DFT results

orthorhombic intermetallic AuPb4 (No. 68) / GGA-PBEsol / volume: 28 Å^3/atom
Li3VO4 (Pnma) / r²SCAN / maximum first-shell O–neighbour separation r_max: 1.936 Å